Ir substituting for Co in NbCoAl5 (P4/mmm) (1 in 4) was studied in optB88-vdW, where its electronic DOS in a window of about ±0.4 eV centered on the Fermi energy equals 0.492 states/eV per atom.

The (100) surface of MgZnTe2 (Pnma) (11.2 Å film) was studied in HLE16, where its calculated minimum direct band gap equals 1.955 eV.

Within PBEsol, the (001) surface of Cs3H2F (Immm) (6.5 Å film) is found to have an E_vac − E_CBM of 0.99 eV.

SrRhGa6 (P4/mmm) was studied in r2SCAN, where its electronic DOS in a window of about ±0.4 eV centered on the Fermi energy equals 0.320 states/eV per atom.

Substitutional Zn on the Ga site (4-fold site) in Sr2Pt4Ga3Si (C222) (1-in-9 replacement) was studied in optB88-vdW, where its electronic DOS in a window of about ±0.4 eV centered on the Fermi energy equals 0.439 states/eV per atom.

A neutral F vacancy (site 4 of 8) in CaZn3F8 (Cm) (36-atom cell, chemical potentials of the pure elements) was studied in PBEsol, where its E_f equals 5.25 eV.

Substitutional Nb on the Ta site in TaMoN (P4/nmm) (1-in-8 replacement) was studied in LDA, where its electronic DOS in a window of about ±0.4 eV centered on the Fermi energy equals 0.289 states/eV per atom.

Within HSE06, a neutral Zr-on-Hf antisite in HfZr3O8 (I-42m) (periodic cell with 48 atoms) is found to have a calculated largest energy gap near the Fermi level of 5.794 eV and a calculated E_gap (HOMO-LUMO) of 5.794 eV.

Within PBEsol, a neutral Fe vacancy (next to 8 Fe) in Fe11Co2Pt2Ni (Pmm2) (32-atom cell, chemical potentials of the pure elements) is found to have an E_f of 1.86 eV.

Within HSE06, the (11-20) surface of KGdS2 (R-3m) (4.0 Å film) is found to have an IP of 5.72 eV.

Within HSE06, Y at a substitutional site in face-centered cubic palladium (1-in-27 replacement) is found to have an electronic DOS in a window of about ±0.4 eV centered on the Fermi energy of 1.180 states/eV per atom.

the (001) CoCu2 surface (P2/m) (slab thickness = 6.2 Å) was studied in r2SCAN, where its specific surface energy equals 1.94 J/m2.